First-principles data

1. clean Ag(111) surface after uptake of 10.4 I atoms/nm², surface unit cell of 0.86 nm²: r2SCAN+rVV10 (remark: a rebuilt layer, which a real surface needn't reach; from a provisional projection) avg. ICOHP(Ag–Ag) of intact backbonds before modification (lifted surface Ag bound to 4 added I) -0.67 eV, modified-surface mean ICOHP for the intact backbonds to Ag at a lifted surface Ag atom that binds 4 of the introduced I atoms -0.44 eV